First-principles data

| Crystal | Method | Result |
|---|---|---|
| Mo Σ17(530) GB + 2 Mo vacancies (roomy site and tight site) | r2SCAN (our DFT code, on a learned potential's structure, mesh ang: 32) | grain boundary segregation energy per defect -2.16 eV; GB energy 3.101 J/m2 |
| O-decorated Σ19(331) Cu grain boundary (boundary model 2, interstitial site 1) | r²SCAN | grain boundary segregation energy per defect -0.88 eV; GB energy 0.62 J/m2; excess volume 0.394 Å; specific grain boundary resistance 0.559 fΩ m² |
| Σ19(331) CSL boundary in Rh with N solute in interstitial void 1 | r2SCAN (our DFT code, on a learned potential's structure, grain ang: 15, mesh ang: 32, relaxed ang: 10) | grain boundary segregation energy per defect -1.01 eV; GB energy 0.32 J/m2 |
| a Σ11(113) grain boundary in Cu with C in hole 1, in a 3-fold cell | r2SCAN (VASP, on a learned potential's structure, cutoff ev: 450, mesh ang: 32) | grain boundary segregation energy per defect -0.72 eV |
| a (10-11) grain boundary in Ru with O in hole 2 | r²SCAN | grain boundary segregation energy per defect -1.55 eV; GB energy -1.31 J/m2; excess volume 0.640 Å; specific grain boundary resistance 0.57 fΩ m² |
| Σ19(116) CSL boundary in W with B solute in interstitial void 2 | r2SCAN (our DFT code, on a learned potential's structure, mesh ang: 45) | grain boundary segregation energy per defect -3.89 eV; GB energy 0.78 J/m2 |
| S-doped Mo Σ13(510) boundary (dopant on the loose substitutional site) | r²SCAN | grain boundary segregation energy per defect -1.01 eV; GB energy 1.31 J/m2; excess volume 1.09 Å |
| Σ13(510) Mo grain boundary with C at interstitial site 1 | r²SCAN | grain boundary segregation energy per defect -2.39 eV; GB energy 0.44 J/m2; excess volume 0.334 Å; specific grain boundary resistance 0.856 fΩ m² |